First-principles data

compound	space group	case	functional	remark	result
Mo(110)-(2×1)-O (θ = 1/2, 3-fold hollow sites)	-	C atom (in C3H9Si; bonded to 3 H and Si; one of 3 alike) of reacted SiMe3(OMe) (split into C3H9Si (on O) and CH3O (on Mo)), adsorption density 0.89 nm⁻²	RPBE ΔSCF on r2SCAN+rVV10 geometries	not checked against measurements; other products may be lower	core-level C 1s binding-energy shift (relative to C bonded to 3 H and Si in gaseous SiMe3(OMe), after adding the adsorbate-free surface's work function) -0.61 eV
amorphous Si3N4 with 4.3 NH2 and 4.3 NH per nm²	-	C atom (in C5HF6O2, which has no bond to the surface; bonded to O and 2 C; one of 2 alike) of reacted hexafluoroacetylacetone (enol) (split into C5HF6O2 (with no bond to the surface) and H (on N)), coverage 0.86 per nm²	PBEsol ΔSCF on r2SCAN+rVV10 geometries	not checked against measurements; one small patch, and a learned potential made the glass; the surface is metastable, as it has a lower form; other products may be lower; less sure, as electrons probably drifted into a level that the hole pulls down	chemical shift in C 1s binding energy against C bonded to O and 2 C in gaseous 1,1,1,5,5,5-hexafluoro-2,4-pentanedione (bonds of 1.23, 1.43 and 1.54 Å to heavy atoms) -3.27 eV
uncovered (0001) face of cobalt	-	C atom (in C3H7ClSi; bonded to 3 H and C) of reacted Si(nPr)Cl3 (split into C3H7ClSi (on Co) and 2 × Cl (on Co)), adsorption density 1.19 nm⁻²	r2SCAN ΔSCF on r2SCAN+rVV10 geometries	not checked against measurements; other products may be lower; the hole is probably overscreened in this small cell; a charge-transfer final state, so the main line may lie higher	core-level C 1s binding-energy shift (relative to C bonded to 3 H and C in gaseous Si(nPr)Cl3, after adding the adsorbate-free surface's work function) -0.49 eV; final-state (screening) part of the C 1s shift (relative to C bonded to 3 H and C in gaseous Si(nPr)Cl3, after adding the adsorbate-free surface's work function) -0.80 eV
uncovered (111) face of iridium	-	C atom (bonded to 2 O and C) of intact adsorbed EtCOOH, adsorption density 0.98 nm⁻²	RPBE ΔSCF on r2SCAN+rVV10 geometries	not checked against measurements	C 1s BE shift referenced to C with 2 O and one C as bonded neighbours in propanoic acid vapour, after addition of the adsorbate-free substrate's work function -1.93 eV
TMS-functionalized α-cristobalite SiO2(101) with 2.4 O-TMS and 2.4 OH per nm²	-	C atom (in C6H10; bonded to 2 H and 2 C; one of 2 alike) of reacted 3-hexyne (turned into C7H13 (with CH3 from the slab, on Si)), adsorption density 0.61 nm⁻²	PBEsol ΔSCF on r2SCAN+rVV10 geometries	not checked against measurements; one of several forms of this termination; other products may be lower	core-level C 1s binding-energy shift (relative to C bonded to 2 H and 2 C in gaseous hexyne) -2.11 eV
α-Al2O3	R-3c	C on Al's site next to a vacancy of Al, charge -2, atom: C with 3 O at 1.29 Å, part of the defect	PBEsol ΔSCF on r2SCAN geometries	such values missed their lab check; less sure, as charge may have moved towards the hole	ΔE_B(C 1s) relative to C_Al (q = +1) -0.93 eV
InGaZnO4 (amorphous, bare surface)	-	C atom (in C6H16NSi; bonded to 3 H and C; one of 4 alike) of reacted SiH3(NiPr2) (split into C6H16NSi (on Ga and O) and H (on Zn)), adsorption density 0.86 nm⁻²	PBEsol ΔSCF on r2SCAN+rVV10 geometries	not checked against measurements; one small patch, and a learned potential made the glass; other products may be lower	C 1s core-level shift (CLS) from the line of C with bonds to 3 H and to C in gas-phase SiH3(NiPr2) 0.33 eV
bare NiSi(010), in the setting Pnma, whose b is the shortest axis	-	C atom (bonded to O and 2 C, and to Si of the surface) of intact adsorbed hexafluoroacetylacetone (enol), coverage 0.89 per nm²	PBEsol ΔSCF on r2SCAN+rVV10 geometries	not checked against measurements; the thin slab distorts; the surface is metastable, as it has a lower form	core-level C 1s binding-energy shift (relative to C bonded to O and 2 C in gaseous Hhfac, 1.31, 1.36 and 1.52 Å from its heavy neighbours, after adding the adsorbate-free surface's work function) -2.96 eV
pristine GaN(10-10)	-	C atom (in CH3; bonded to 3 H, and to Ga of the surface) of reacted SiMe3(NMe2) (split into C4H12NSi (on Ga and N) and CH3 (on Ga)), adsorption density 1.01 nm⁻²	r2SCAN ΔSCF on r2SCAN+rVV10 geometries	not checked against measurements; other products may be lower	C 1s CLS (reference: C bonded to 3 H and 1 Si in gaseous TMSDMA) -1.02 eV; C 1s core-electron binding-energy shift excluding final-state relaxation, relative to C coordinated by 3 H and Si in gas-phase SiMe₃(NMe₂) 0.75 eV; C 1s final-state shift relative to C bonded to 3 H and Si in gas-phase DMATMS -1.77 eV
bare Si(100), with buckled dimers (p(2×2))	-	C atom (bonded to 3 H and Ga; one of 3 alike) of intact adsorbed GaMe3, coverage 0.85 per nm²	HSE06 ΔSCF on r2SCAN+rVV10 geometries	not checked against measurements; at best metastable, as a reacted form is lower	ΔBE(C 1s) vs. C bonded to 3 H and Ga in GaMe3(g) -2.30 eV
Ti3AlC(001)/monoclinic HfO2(001)/Ti3AlC(001)	-	C atom (bonded to 6 Ti at 2.02 to 2.16 Å; 4.0 Å from the defect's centre; 2.0 Å into the electrode from the electrode's outer plane) at O on C's site (2.1 Å into the electrode from the electrode's outer plane) in a stack	PBEsol ΔSCF on r2SCAN geometries	atoms' shifts narrowly missed their lab check; one small model of the interface; the stack's own moments are left out	C 1s core-level shift relative to the same atom in the defect-free structure 0.03 eV; initial-state contribution to the C 1s core-level shift relative to the same atom without the defect 0.03 eV; final-state term of ΔE_B(C 1s) relative to the same atom in the defect-free model 0.00 eV
Ru(0001)-(1×1)-H with H in all fcc hollows	-	C atom (in C6H12; bonded to 2 H and 2 C; one of 2 alike) of reacted 3-hexyne (turned into C6H11 (with H from the slab, on H and Ru)), adsorption density 0.99 nm⁻²	PBEsol ΔSCF on r2SCAN+rVV10 geometries	not checked against measurements; other products may be lower	core-level C 1s binding-energy shift (relative to C bonded to 2 H and 2 C in gaseous hexyne, after adding the adsorbate-free surface's work function) -2.02 eV